Crystal	System	Theory	Remark	Result
β-Si3N4(0001) surface terminated with 6.0 OH nm⁻² and 6.0 NH nm⁻²	reaction O-H* + MoCl5 → O-MoCl4* + HCl at a full inhibitor layer of (dimethylamino)trimethylsilane (bound by SiMe3(NMe2) + H* → SiC3H9* + C2H7N; 2.0 per nm²), less one molecule per cell,, supercell area 1.50 nm², p_gas = 10 Pa	transition-state theory on HSE06-D3(BJ)//r2SCAN+rVV10	not checked against measurements; from a constrained structure, not a true saddle; the slab has a lower form; with estimated vibrations	Arrhenius parameter Ea for the rate constant from the adsorbed state at 400 °C 1.32 eV; common logarithm of the forward reaction rate coefficient (per second, from the adsorbed state) at 400 °C 3.3; decadic logarithm of the reverse reaction rate constant, k in s⁻¹, at 400 °C 5.5; log10 of the reaction probability per impingement at T = 400 °C -3.3
a-Al2O3 with a surface OH coverage of 7.2 per nm²	reaction O-H* + MoO2Cl2 → O-MoO2Cl* + HCl at a full inhibitor layer of 1,2,4-triazole (bound by triazole + OH* → C2H2N3* + H2O; 2.7 per nm²), less one molecule per cell,, supercell area 1.11 nm², p_gas = 10 Pa	transition-state theory on r2SCAN+rVV10	not checked against measurements; one patch of a glass that a learned potential made; the slab has a lower form; with estimated vibrations	Arrhenius parameter Ea for the rate constant from the adsorbed state at 400 °C 0.67 eV; log10(A / s⁻¹) for the reaction from the adsorbed state at 400 °C 13.2; common logarithm of the forward reaction rate coefficient (per second, from the adsorbed state) at 400 °C 8.2; log10 of the reaction probability per impingement at T = 400 °C 0.0
Cl-passivated Si(100)-2×1 with each dimer atom bonded to one Cl	reaction Cl* + aniline → NHPh* + HCl, supercell area 1.18 nm², p_gas = 10 Pa	transition-state theory on optB88-vdW//r2SCAN+rVV10	r2SCAN+rVV10 missed its lab check on sticking probabilities; the saddle may be that of another motion	Arrhenius parameter Ea for the rate constant from the adsorbed state at 250 °C 0.74 eV; common logarithm of the forward reaction rate coefficient (per second, from the adsorbed state) at 250 °C 3.8; decadic logarithm of the reverse reaction rate constant, k in s⁻¹, at 250 °C 6.9; log10 of the reaction probability per impingement at T = 250 °C -8.7
a-SiO2 with a surface OH coverage of 4.1 per nm²	reaction OctPO3H2 → C8H18O3P* + H* (by O-H scission, opening one of the surface's Si-O bonds; OctPO3H2 = octylphosphonic acid), supercell area 2.90 nm², p_gas = 10 Pa	transition-state theory on HSE06-D3(BJ)//r2SCAN+rVV10	r2SCAN+rVV10 missed its lab check on sticking probabilities; a lower path may exist; one patch of a glass that a learned potential made; the slab has a lower form	Arrhenius parameter Ea for the rate constant from the adsorbed state at 250 °C 0.66 eV; common logarithm of the forward reaction rate coefficient (per second, from the adsorbed state) at 250 °C 5.7; decadic logarithm of the reverse reaction rate constant, k in s⁻¹, at 250 °C 5.1; log10 of the site-normalized forward reaction rate in s⁻¹ at 250 °C, treating the reaction as irreversible 4.2
a-HfO2 with a surface OH coverage of 6.7 per nm²	reaction C6H13S* + H2O → HexSH + OH* at a full inhibitor layer of hexanethiol (bound by HexSH + OH* → C6H13S* + H2O; 4.2 per nm²), supercell area 1.19 nm², p_gas = 10 Pa	transition-state theory on rev-vdW-DF2//r2SCAN+rVV10	r2SCAN+rVV10 missed its lab check on layers' densities and losses; one patch of a glass that a learned potential made	Arrhenius parameter Ea for the rate constant from the adsorbed state at 250 °C 0.84 eV; common logarithm of the forward reaction rate coefficient (per second, from the adsorbed state) at 250 °C 4.9; log10 of the reaction probability per impingement at T = 250 °C -6.7
clean (110) surface of molybdenum	reaction MoO2Cl2 → MoO2Cl* + Cl* at a full inhibitor layer of (diethylamino)trimethylsilane (bound by SiMe3(NEt2) → C4H10N* + SiC3H9*; 1.3 per nm²), supercell area 1.54 nm², p_gas = 10 Pa	transition-state theory on rev-vdW-DF2//r2SCAN+rVV10	not checked against measurements; a lower path may exist; from a constrained structure, not a true saddle; the inhibitors move aside, over an unknown barrier; the top may be a constrained point on the way into the layer; with estimated vibrations	Arrhenius parameter Ea for the rate constant from the adsorbed state at 400 °C 0.75 eV; common logarithm of the forward reaction rate coefficient (per second, from the adsorbed state) at 400 °C 8.3; decadic logarithm of the reverse reaction rate constant, k in s⁻¹, at 400 °C -13.5; log10 of the reaction probability per impingement at T = 400 °C -3.3
clean (110) surface of tungsten	reaction Hthd → C11H19O2* + H* (in which further bonds part too; Hthd = 2,2,6,6-tetramethyl-3,5-heptanedione (enol)), supercell area 1.48 nm², p_gas = 10 Pa	transition-state theory on rev-vdW-DF2//r2SCAN+rVV10	this method missed its lab check on sticking probabilities	Arrhenius parameter Ea for the rate constant from the adsorbed state at 250 °C 0.45 eV; common logarithm of the forward reaction rate coefficient (per second, from the adsorbed state) at 250 °C 8.6; log10 of the reaction probability per impingement at T = 250 °C 0.0
bare TiN(100)	reaction ethanedithiol → C2H5S2* + H* (by S-H scission, on the surface's metal atoms; ethanedithiol = 1,2-ethanedithiol), 1.16 nm² cell, gas at 10 Pa	transition-state theory on rev-vdW-DF2//r2SCAN+rVV10	this method missed its lab check on sticking probabilities; a structure isn't fully relaxed; its electronic state is in doubt; with estimated vibrations	Arrhenius parameter Ea for the rate constant from the adsorbed state at 250 °C 0.54 eV; common logarithm of the forward reaction rate coefficient (per second, from the adsorbed state) at 250 °C 7.2
a-TiO2 with a surface OH coverage of 4.1 per nm²	reaction O-H* + SiMe3(NMe2) → O-SiMe3* + HNMe2 (SiMe3(NMe2) = (dimethylamino)trimethylsilane), supercell area 1.46 nm², p_gas = 10 Pa	transition-state theory on rev-vdW-DF2//r2SCAN+rVV10	this method missed its lab check on sticking probabilities; one patch of a glass that a learned potential made	Arrhenius parameter Ea for the rate constant from the adsorbed state at 250 °C 0.31 eV; common logarithm of the forward reaction rate coefficient (per second, from the adsorbed state) at 250 °C 9.8; decadic logarithm of the reverse reaction rate constant, k in s⁻¹, at 250 °C 3.6; log10 of the reaction probability per impingement at T = 250 °C -1.1
hydroxylated (-111) surface of monoclinic ZrO2, with 4.5 bridging OH groups per nm²	reaction O-H* + Hf(NMe2)4 → O-Hf(NMe2)3* + HNMe2 (Hf(NMe2)4 = tetrakis(dimethylamido)hafnium), supercell area 1.33 nm², p_gas = 10 Pa	transition-state theory on rev-vdW-DF2//r2SCAN+rVV10	this method missed its lab check on sticking probabilities; includes a rearrangement of the surface	Arrhenius parameter Ea for the rate constant from the adsorbed state at 250 °C 0.40 eV; common logarithm of the forward reaction rate coefficient (per second, from the adsorbed state) at 250 °C 9.4
a-MoO3 surface (4.1 OH nm⁻²) representing the native oxide of molybdenum	reaction O-[C6H11]* + HfCl4 → O-HfCl3* + [C6H11]Cl at a full inhibitor layer of 3-hexyne (bound by hexyne + H* → C6H11*; 2.7 per nm²), supercell area 1.46 nm², p_gas = 10 Pa	transition-state theory on optB88-vdW//r2SCAN+rVV10	not checked against measurements; from a constrained structure, not a true saddle; its electronic state is in doubt; one patch of a glass that a learned potential made; other bonds change too; with estimated vibrations	Arrhenius parameter Ea for the rate constant from the adsorbed state at 250 °C 0.91 eV; common logarithm of the forward reaction rate coefficient (per second, from the adsorbed state) at 250 °C 4.8; decadic logarithm of the reverse reaction rate constant, k in s⁻¹, at 250 °C 8.2; log10 of the reaction probability per impingement at T = 250 °C -2.9
clean (0001) surface of ruthenium	reaction Ru(dmpd)2 → C14H21Ru* + H* (by C-H scission; Ru(dmpd)2 = bis(2,4-dimethylpentadienyl)ruthenium) at a full inhibitor layer of acetylacetone (enol) (bound by Hacac → C5H7O2* + ½ H2; 2.5 per nm²), supercell area 1.57 nm², p_gas = 10 Pa	transition-state theory on rev-vdW-DF2//r2SCAN+rVV10	not checked against measurements; an unconfirmed saddle; the inhibitors move aside, over an unknown barrier; with estimated vibrations	Arrhenius parameter Ea for the rate constant from the adsorbed state at 250 °C 0.97 eV; common logarithm of the forward reaction rate coefficient (per second, from the adsorbed state) at 250 °C 3.0; decadic logarithm of the reverse reaction rate constant, k in s⁻¹, at 250 °C 9.2; log10 of the reaction probability per impingement at T = 250 °C -10.0
clean (111) surface of copper	reaction Hf(NO3)4 → HfN4O12* (with its ring open) at a full inhibitor layer of acetylacetone (enol) (bound by Hacac → C5H7O2* + ½ H2; 2.7 per nm²), supercell area 1.48 nm², p_gas = 10 Pa	transition-state theory on r2SCAN+rVV10	not checked against measurements; the inhibitors move aside, over an unknown barrier; with estimated vibrations	Arrhenius parameter Ea for the rate constant from the adsorbed state at 250 °C 0.15 eV; log10(A / s⁻¹) for the reaction from the adsorbed state at 250 °C 13.1; common logarithm of the forward reaction rate coefficient (per second, from the adsorbed state) at 250 °C 11.7; decadic logarithm of the reverse reaction rate constant, k in s⁻¹, at 250 °C -3.9; log10 of the reaction probability per impingement at T = 250 °C 0.0
Cu2O(100) with bridging OH at an areal density of 5.6/nm², standing in for copper's native oxide	reaction O-H* + Ru(dmpd)2 → O-Ru(dmpd)* + Hdmpd (Ru(dmpd)2 = bis(2,4-dimethylpentadienyl)ruthenium), supercell area 1.43 nm², p_gas = 10 Pa	transition-state theory on optB88-vdW//r2SCAN+rVV10	r2SCAN+rVV10 missed its lab check on sticking probabilities; the saddle may be that of another motion	Arrhenius parameter Ea for the rate constant from the adsorbed state at 250 °C 1.03 eV; common logarithm of the forward reaction rate coefficient (per second, from the adsorbed state) at 250 °C 3.2; decadic logarithm of the reverse reaction rate constant, k in s⁻¹, at 250 °C 7.9; log10 of the reaction probability per impingement at T = 250 °C -5.9
wurtzite CoO(0001) with 5.7 bridging OH per nm² (a model of cobalt's native oxide)	reaction Ru(EtCp)2 → C14H17Ru* + H* (by C-H scission, and then H2O leaves to the gas; Ru(EtCp)2 = bis(ethylcyclopentadienyl)ruthenium) at a full inhibitor layer of acetic acid (bound by AcOH + OH* → C2H3O2* + H2O; 5.7 per nm²), less one molecule per cell,, 1.40 nm² cell, gas at 10 Pa	transition-state theory on rev-vdW-DF2//r2SCAN+rVV10	not checked against measurements; this method nearly closes the oxide's gap; with estimated vibrations	Arrhenius parameter Ea for the rate constant from the adsorbed state at 250 °C 1.52 eV; common logarithm of the forward reaction rate coefficient (per second, from the adsorbed state) at 250 °C -2.0; decadic logarithm of the reverse reaction rate constant, k in s⁻¹, at 250 °C 12.1; −kB d ln k_des/d(1/T) of the gaseous product at 250 °C 1.03 eV; base-10 logarithm of the product desorption rate constant in s⁻¹ at 250 °C 7.3; log10 of the reaction probability per impingement at T = 250 °C -19.9